Simulation summary

DFT-r2SCAN gives Mo7Cr [R-3m] a largest local moment of 1.87 μB, a saturation magnetic polarisation Js of 0.00 T, a magnitude of the spin polarisation P at the Fermi energy of 0.00 % and an energy of the lowest non-ferromagnetic order relative to the ferromagnetic state of -92 meV per magnetic atom.
DFT-r2SCAN predicts that V2BN [Cmcm, No. 63] has a largest local moment of 0.51 μB, a saturation magnetic polarisation Js of 0.00 T, a magnitude of the spin polarisation P at the Fermi energy of 0.00 % and an energy of the lowest non-ferromagnetic order relative to the ferromagnetic state of -5 meV per magnetic atom.
r2SCAN+U predicts that Co36O37 [Cm, No. 8] has a largest local moment of 2.78 μB and a saturation magnetic polarisation Js of 1.46 T.
DFT-r2SCAN predicts that Co3Sn2Si [P1, No. 1] has a largest local moment of 0.96 μB, a saturation magnetic polarisation Js of 0.00 T and a magnitude of the spin polarisation P at the Fermi energy of 0.00 %.
r2SCAN+U gives CaZrMo(PO4)3 [R3c, No. 161] a largest local moment of 1.74 μB, a saturation magnetic polarisation Js of 0.00 T and an energy of the lowest non-ferromagnetic order relative to the ferromagnetic state of -1 meV per magnetic atom.
DFT-r2SCAN predicts that Gd2Ge2O7 [P1, No. 1] (remark: the magnetic order is undecided) has a largest local moment of 6.88 μB, a saturation magnetic polarisation Js of 0.00 T and an energy of the lowest non-ferromagnetic order relative to the ferromagnetic state of -1 meV per magnetic atom.
r2SCAN+D4 gives NbTe5 [Cmcm, No. 63] a largest local moment of 0.51 μB, a saturation magnetic polarisation Js of 0.00 T, a magnitude of the spin polarisation P at the Fermi energy of 0.00 % and an energy of the lowest non-ferromagnetic order relative to the ferromagnetic state of -10 meV per magnetic atom.
DFT-r2SCAN gives VW2O6 [P42/mnm] a largest local moment of 1.51 μB, a saturation magnetic polarisation Js of 0.00 T, a magnitude of the spin polarisation P at the Fermi energy of 0.00 % and an energy of the lowest non-ferromagnetic order relative to the ferromagnetic state of -32 meV per magnetic atom.
r2SCAN+U+rVV10 predicts that NiGeO3 [C2/c, No. 15] has a largest local moment of 1.71 μB, a saturation magnetic polarisation Js of 0.00 T and an energy of the lowest non-ferromagnetic order relative to the ferromagnetic state of -4 meV per magnetic atom.
DFT-HSE06 gives Na2ZnRhO4 [P2/m, No. 10] (remark: the magnetic order is undecided) a largest local moment of 0.56 μB, a saturation magnetic polarisation Js of 0.14 T and an energy of the lowest non-ferromagnetic order relative to the ferromagnetic state of 0.0 meV per magnetic atom.
DFT-r2SCAN predicts that Ca3IrO6 [R-3] has a largest local moment of 1.21 μB, a saturation magnetic polarisation Js of 0.00 T and an energy of the lowest non-ferromagnetic order relative to the ferromagnetic state of -23 meV per magnetic atom.
r2SCAN+rVV10 gives Bi24PdSb7S48 [P1, No. 1] (remark: the magnetic order is undecided) a largest local moment of 0.35 μB, a saturation magnetic polarisation Js of 0.01 T and an energy of the lowest non-ferromagnetic order relative to the ferromagnetic state of 0.0 meV per magnetic atom.
DFT-r2SCAN gives Ga16Sn7ReO32 [Cm, No. 8] (remark: the magnetic order is undecided) a largest local moment of 1.46 μB, a saturation magnetic polarisation Js of 0.04 T and an energy of the lowest non-ferromagnetic order relative to the ferromagnetic state of -0.1 meV per magnetic atom.
DFT-r2SCAN predicts that Fe8Al3 [R-3m, No. 166] has a largest local moment of 2.66 μB, a saturation magnetic polarisation Js of 1.70 T, a magnitude of the spin polarisation P at the Fermi energy of 52 % and an energy of the lowest non-ferromagnetic order relative to the ferromagnetic state of 40 meV per magnetic atom.
r2SCAN+U predicts that KNa2CrO4 [I-42m, No. 121] has a largest local moment of 0.78 μB, a saturation magnetic polarisation Js of 0.00 T and an energy of the lowest non-ferromagnetic order relative to the ferromagnetic state of -1 meV per magnetic atom.
DFT-r2SCAN gives Sr5Fe5O14 [Pmmm, No. 47] (remark: the magnetic order is undecided) a largest local moment of 3.39 μB, a saturation magnetic polarisation Js of 0.00 T, a magnitude of the spin polarisation P at the Fermi energy of 0.00 % and an energy of the lowest non-ferromagnetic order relative to the ferromagnetic state of -32 meV per magnetic atom.
DFT-PBEsol predicts that MgIrO4 [P21/c] has a largest local moment of 0.29 μB, a saturation magnetic polarisation Js of 0.00 T, a magnitude of the spin polarisation P at the Fermi energy of 0.00 % and an energy of the lowest non-ferromagnetic order relative to the ferromagnetic state of -9 meV per magnetic atom.
DFT-r2SCAN gives Ti5Ru [P4/mmm, No. 123] a largest local moment of 0.92 μB, a saturation magnetic polarisation Js of 0.00 T, a magnitude of the spin polarisation P at the Fermi energy of 0.00 % and an energy of the lowest non-ferromagnetic order relative to the ferromagnetic state of -44 meV per magnetic atom.
DFT-r2SCAN predicts that Gd2O2(CN2) [P-3m1, No. 164] has a largest local moment of 6.85 μB, a saturation magnetic polarisation Js of 0.00 T and an energy of the lowest non-ferromagnetic order relative to the ferromagnetic state of -4 meV per magnetic atom.
DFT-r2SCAN gives Zr3Ti2Al3 [P6_3/mcm, No. 193] a largest local moment of 0.59 μB, a saturation magnetic polarisation Js of 0.00 T, a magnitude of the spin polarisation P at the Fermi energy of 0.00 % and an energy of the lowest non-ferromagnetic order relative to the ferromagnetic state of -5 meV per magnetic atom.
r2SCANh predicts that La7InAl7HfO24 [Cm, No. 8] has a largest local moment of 0.27 μB, a saturation magnetic polarisation Js of 0.00 T and an energy of the lowest non-ferromagnetic order relative to the ferromagnetic state of -3 meV per magnetic atom.